Computed values

The neutral strontium vacancy (next to 6 Ba and 6 Sr) in Sr₇Ba₂ [P3̄1m] (27-atom simulation cell, Sr-rich chemical potentials) was studied in DFT-r2SCAN (remark: doubtful: the run may have ended in a false, metastable or unconverged electronic or spin state), where its formation enthalpy equals 0.28 eV. A neutral tantalum antisite on the hafnium site in Nb₂Ta₂Hf [R3̄m] (35-atom cell, μ_i = μ_i(pure element)) was studied in DFT-HSE06 (remark: doubtful: it includes the strain energy of another functional's geometry), where its formation enthalpy equals -0.32 eV. A neutral Nb vacancy (site 1 of 3) in Nb3Mo5CN7 [Pm] (32-atom cell, from the pure elements) was studied in DFT-HSE06 (remark: doubtful: it includes the strain energy of another functional's geometry), where its formation enthalpy equals 2.53 eV. The neutral fluorine vacancy (6-fold site) in ZnCs₂F₅ [P4/mmm] (32-atom cell, μ_i = μ_i(pure element)) was studied in DFT-r2SCAN, where its formation enthalpy equals 0.66 eV. Within DFT-PBEsol, the neutral titanium vacancy in RhCrTi₂ [P4/mmm] (32-atom cell, μ_i = μ_i(pure element)) is found to have a formation enthalpy of 4.21 eV. The neutral boron vacancy (site 4 of 5) in B₅N₂PAs₂ [Cm] (30-atom cell, μ_i = μ_i(pure element)) was studied in r²SCAN+rVV10 (remark: doubtful: a reported test of magnetic order or of stability may not show what is said of it), where its formation enthalpy equals 0.58 eV. The neutral copper vacancy in a sheet of CuGeO₃ (30-atom cell, μ_i = μ_i(pure element)) was studied in MACE-MPA-0 (machine-learned potential) (remark: not the ground state), where its formation enthalpy equals 1.77 eV. Within DFT-PBEsol, the neutral antimony vacancy in Sn₃Mg₄Ba₂Sb [P4̄m2] (40-atom cell, μ_i = μ_i(pure element)) is found to have a formation enthalpy of 1.46 eV. The neutral arsenic vacancy in Y₈As₃Te₄Se [R3̄m] (32-atom cell, μ_i = μ_i(pure element)) was studied in DFT-HSE06 (remark: doubtful: it includes the strain energy of another functional's geometry), where its formation enthalpy equals 4.46 eV. Within r²SCAN+rVV10, the neutral oxygen vacancy (next to 1 Co) in CoTiSr₄O₈ [Cmmm] (28-atom cell, μ_i = μ_i(pure element)) (remark: doubtful: it includes the strain energy of another functional's geometry) is found to have a formation enthalpy of 3.50 eV. A neutral nitrogen self-interstitial in ZrHf₃N₂ [P3̄m1] (36-atom cell, μ_i = μ_i(pure element)) was studied in DFT-HSE06 (remark: doubtful: it includes the strain energy of another functional's geometry), where its formation enthalpy equals -3.39 eV. Within MACE-MPA-0 (machine-learned potential), a neutral Ti-on-Zr antisite (site 1 of 2) in Zr2TiRuN4 [P21/m] (32-atom cell, from the pure elements) is found to have a formation enthalpy of 0.03 eV. The neutral zinc vacancy (site 2 of 3) in SnZn₄Au₃Sr₂ [P4̄m2] (30-atom cell, μ_i = μ_i(pure element)) was studied in DFT-HSE06 (remark: doubtful: it includes the strain energy of another functional's geometry), where its formation enthalpy equals 0.78 eV. Within HSE06+D3(BJ), the neutral molybdenum vacancy (site 3 of 3) in VMo₃S₅Se₃ [P3m1] (36-atom cell, μ_i = μ_i(pure element)) (remark: doubtful: it includes the strain energy of another functional's geometry) is found to have a formation enthalpy of 6.92 eV. The neutral iron vacancy (next to 13 Fe and 1 Rh) in RhFe₇ [R3̄m] (32-atom simulation cell, Fe-rich chemical potentials) was studied in DFT-r2SCAN, where its formation enthalpy equals 2.15 eV. The neutral arsenic vacancy in Zn₂YbAs₂ [P3̄m1] (30-atom cell, μ_i = μ_i(pure element)) was studied in DFT-PBEsol, where its formation enthalpy equals 2.42 eV. Within OFR2, a neutral Si vacancy in Y2Pd5Si2 [P4/mmm] (36-atom cell, from the pure elements) (remark: doubtful: it includes the strain energy of another functional's geometry) is found to have a formation enthalpy of 2.42 eV. The neutral nickel vacancy in NiPt₃Zr₂Si₄ [P4̄m2] (40-atom cell, μ_i = μ_i(pure element)) was studied in SOGGA (remark: doubtful: it includes the strain energy of another functional's geometry), where its formation enthalpy equals 1.92 eV. A neutral arsenic self-interstitial in Ni₃PdTiZrHfAs₄ [P1] (33-atom cell, μ_i = μ_i(pure element)) was studied in DFT-HSE06 (remark: doubtful: it includes the strain energy of another functional's geometry), where its formation enthalpy equals 1.95 eV. Within DFT (LDA), a neutral Ru vacancy in V3Ru [Fm-3m] (32-atom cell, Ru-rich) (remark: doubtful: it includes the strain energy of another functional's geometry) is found to have a formation enthalpy of 4.81 eV. The neutral silicon vacancy (next to 4 Nb, 5 Si and 1 W) in MoWNb₂Si₈ [Cmm2] (36-atom cell, μ_i = μ_i(pure element)) was studied in DFT-r2SCAN, where its formation enthalpy equals 2.98 eV. Within DFT-HSE06, a neutral Ge vacancy (next to 2 S, 2 Se and 2 Te) in Ge6SSeTe4 [Pm] (24-atom cell, from the pure elements) (remark: doubtful: it includes the strain energy of another functional's geometry) is found to have a formation enthalpy of 0.23 eV. Within DFT-PBEsol, a neutral zinc antisite on the copper site (site 1 of 4) in Ga₂ZnCu₉ [P4/mmm] (48-atom cell, μ_i = μ_i(pure element)) is found to have a formation enthalpy of -0.01 eV. A neutral nickel antisite on the palladium site in GaNiPdSc [F4̄3m] (32-atom cell, μ_i = μ_i(pure element)) was studied in DFT-PBEsol, where its formation enthalpy equals 0.50 eV. A neutral Sn interstitial in Mg9InSn2 [P4/mmm] (24-atom cell, from the pure elements) was studied in DFT-r2SCAN (remark: doubtful), where its formation enthalpy equals 2.27 eV. Within DFT-r2SCAN, the neutral oxygen vacancy (next to 3 Ga and 1 Mg) in Ga₄ZnMgO₈ [R3m] (28-atom cell, μ_i = μ_i(pure element)) is found to have a formation enthalpy of 5.21 eV. Within AM05, the neutral boron vacancy (site 2 of 2) in Al₃InB₂P₆ [P1] (24-atom cell, μ_i = μ_i(pure element)) (remark: doubtful: it includes the strain energy of another functional's geometry) is found to have a formation enthalpy of 0.70 eV. Within rVV10, the neutral selenium vacancy (site 2 of 4) in TaHf₂Se₄Te₂ [P3m1] (36-atom cell, μ_i = μ_i(pure element)) is found to have a formation enthalpy of 3.81 eV. The neutral strontium vacancy in BeSrAsH [P4/nmm] (32-atom cell, μ_i = μ_i(pure element)) was studied in DFT-r2SCAN, where its formation enthalpy equals 5.56 eV. The neutral cobalt vacancy (next to 5 Co, 2 Ni and 6 Ti) in NiCo₆Ti₅ [C2/m] (24-atom cell, μ_i = μ_i(pure element)) was studied in DFT-HSE06 (remark: doubtful: it includes the strain energy of another functional's geometry), where its formation enthalpy equals 0.43 eV. Neutral oxygen at an interstitial site in SnGaMg₁₄ [P4/mmm] (32-atom cell, μ_i = μ_i(pure element)) was studied in DFT-r2SCAN, where its formation enthalpy equals -4.22 eV. Within DFT-PBEsol, a neutral gallium antisite on the indium site (site 4 of 4) in Ga₃In₄P₆As [Cm] (42-atom cell, μ_i = μ_i(pure element)) is found to have a formation enthalpy of -0.43 eV.